Simulation summary

crystal & symmetry & method & lattice parameter along the a axis [Å] & unit cell dimension b [Å] & unit-cell parameter c [Å] & lattice parameter β (conventional cell) [deg] \\
\hline
InAlBN3 & Cm & DFT-PBEsol & 12.56 & 2.918 & 7.832 & 111.0 \\